First-principles data

compound & symmetry & system & experiment & functional & remark & result \\
\hline
SrTa₂O₆ & P3̄1m & - & SrTa2O6 (orthorhombic, Pnma): band gap 4.4 eV & DFT-HSE06 & - & theoretical direct gap Eg^dir 6.06 eV \\
CsYS2 & R-3m & - & - & r²SCAN+rVV10 & - & theoretical direct gap Eg^dir 3.02 eV \\
PtI₂ & R3̄ & - & - & DFT-HSE06 & - & theoretical direct gap Eg^dir 2.15 eV \\
Rb₃(OH)₃·2H₂O & Pm & - & - & r²SCAN+rVV10 & - & theoretical direct gap Eg^dir 4.40 eV \\
Cd₃ZnSe₄ & I4̄2m & - & - & r²SCAN+rVV10 & - & theoretical direct gap Eg^dir 1.16 eV \\
La₂TiO₅ & P2₁/m & - & - & DFT-HSE06 & - & theoretical direct gap Eg^dir 5.16 eV \\
NaPF₆ & R3̄ & - & - & DFT-HSE06 & - & theoretical direct gap Eg^dir 10.19 eV \\
TlF & Fm3̄m & - & - & DFT-HSE06 & - & theoretical direct gap Eg^dir 2.86 eV \\
Sr2AsI & R-3m & - & - & DFT-HSE06 & - & theoretical direct gap Eg^dir 2.27 eV \\
Ba₃Dy₄O₉ & P3 & - & - & DFT-HSE06 & 4f levels left out & theoretical direct gap Eg^dir 5.07 eV \\
Cs2MgFe(CN)6 & Fm-3m & no spin & - & r²SCAN+rVV10 & - & theoretical direct gap Eg^dir 4.77 eV \\
Sn₂IF₃ & Cmcm & - & - & DFT-HSE06 & - & theoretical direct gap Eg^dir 3.55 eV; density 4.94 g/cc; formation energy ΔEcp relative to the most competing phases 3 meV atom⁻¹ \\